CdBeTe$_2$ [P$\bar{4}$m2, No. 115] by r2SCAN+rVV10 → electron mass m* in the basal (ab) plane 0.45 m0, m$_e$*[001] 0.22 m0
YZrB$_4$ [Immm, No. 71] by r²SCAN → formation energy per atom -0.82 eV/atom
SnAt$_2$ [P6$_3$mc, No. 186] by r2SCAN+rVV10 → electron effective mass 0.22 m0
Ba$_6$PtAu$_2$O [P2$_1$/c, No. 14] by r²SCAN → ⟨q$_{Bader}$⟩(Ba) 1.10 e, ⟨q$_{Bader}$⟩(Pt) -1.67 e, ⟨q$_{Bader}$⟩(Au) -1.72 e, ⟨q$_{Bader}$⟩(O) -1.50 e
MgNi$_4$Rh [F$\bar{4}$3m, No. 216] by r²SCAN → magnetization 0.51 T, Fermi-level spin polarization -74 %
La$_4$Pd$_2$O [I4/mmm, No. 139] by r²SCAN → reflectance (λ = 450 nm) 36 %, reflectance (λ = 550 nm) 49 %, reflectance (λ = 633 nm) 49 %, reflectance (λ = 650 nm) 50 %
La$_2$Pd$_6$As$_3$ [P$\bar{6}$2m, No. 189] by r²SCAN → B$_0$ 117 GPa
K$_2$CeBr$_2$Cl$_4$ [C2/m, No. 12] by r2SCAN+rVV10 → DOS effective mass m$_d$* of the conduction band 41 m0, effective conduction band density of states (300 K) 6.6e+21 cm⁻³, energy separation to the next conduction band 0.17 eV, valence-band hole effective mass 5.5 m0, hole density-of-states effective mass 15 m0, N$_V$ (300 K) 1.4e+21 cm⁻³
CaLaPt$_2$In$_4$ [Amm2, No. 38] by r²SCAN → ε$_1$ at 633 nm 0.99, ε″(633 nm) 20
Ca4GaBi [C2/c] by r²SCAN → magnetization 0.059 T, Fermi-level spin polarization 1 %
NaTcF5 [C2/c] by r²SCAN → mean Bader atomic volume of sodium 8.4 Å³, mean Bader atomic volume of technetium 10.6 Å³, mean Bader atomic volume of fluorine 16.7 Å³
Tb(OH)$_2$Cl [P2$_1$/m, No. 11] by r²SCAN → B$_0$ 51 GPa